{"compound": "RhCo", "space_group": "Amm2", "method": "DFT-PBEsol", "ρ [g/cm3]": 11.06, "mean distance to the closest neighbouring atom [Å]": 2.537, "a-axis lattice constant [Å]": 4.163, "b lattice parameter [Å]": 7.758, "cell parameter along the c axis [Å]": 4.515, "mean bond length between the Rh site and its 12 nearest neighbours [Å]": 2.588}
{"compound": "NbSrO3", "space_group": "P4/mbm", "method": "DFT (r2SCAN)", "ρ [g/cm3]": 5.796, "mean distance to the closest neighbouring atom [Å]": 2.158, "a-axis lattice constant [Å]": 5.686, "cell parameter along the c axis [Å]": 4.050, "closest interatomic contact involving niobium [Å]": 2.025}